Calculated properties

K4IBr3 (Pm-3m) | PBE | energy of mixing from KI and KBr in the Fm-3m structure 13.21 meV/atom